Calculated properties

Q: What does rev-vdW-DF2 give for the reaction Hf(MeCp)2(NH2)* → Hf(MeCp)2(NH)* + H* on Hf/N-terminated HfN(100)?
A: The r(N···H) of the scissile bond in the transition structure is 1.47 angstrom, the transition-state imaginary-mode wavenumber with immobile slab atoms, sign dropped is 1148 cm⁻¹, the Bader charge on the adsorbate in the transition state (net) is -0.27 e and the zero-point energy contribution to the forward activation barrier is -0.17 eV.

Q: What does rev-vdW-DF2 give for the reaction CHCNH* → CHCN* + H* on Al/Cu-terminated η2-CuAl(001) (axes b < c < a)?
A: The r(N···H) of the scissile bond in the transition structure is 1.47 angstrom, the transition-state imaginary-mode wavenumber with immobile slab atoms, sign dropped is 1219 cm⁻¹, the Bader charge on the adsorbate in the transition state (net) is -1.57 e and the zero-point energy contribution to the forward activation barrier is -0.19 eV.

Task: estimate the rev-vdW-DF2 result for the surface reaction NH₃_ads → NH₂_ads + H_ads on Ru(0001) with 11.8 × 10¹⁴ cm⁻² of preadsorbed F (1.02 nm² cell) (remark: the barrier may be too high, as the path starts above the reactants' lowest state).
Answer: r(N···H) of the scissile bond in the transition structure 1.52 angstrom, transition-state imaginary-mode wavenumber with immobile slab atoms, sign dropped 1089 cm⁻¹, Bader charge on the adsorbate in the transition state (net) 0.14 e and zero-point energy contribution to the forward activation barrier -0.18 eV

Task: estimate the rev-vdW-DF2 result for the reaction Ta(NH3)Cp2* → Ta(NH2)Cp2* + H* on N-terminated ε-TaN(10-11).
Answer: r(N···H) of the scissile bond in the transition structure 1.40 angstrom, transition-state imaginary-mode wavenumber with immobile slab atoms, sign dropped 1441 cm⁻¹, Bader charge on the adsorbate in the transition state (net) -1.02 e and zero-point energy contribution to the forward activation barrier -0.17 eV